formula & space group & method & hole effective mass at 6 degrees from the direction perpendicular to the ab plane [m_e] & b-axis hole mass m$_{h}$,b [m_e] & hole effective mass at 6 degrees from the crystallographic a direction [m_e] \\
\hline
Tl$_{2}$MnBr$_{5}$ & Cm, No. 8 & r2SCAN+U+rVV10 & 0.84 & 1.6 & 5.9 \\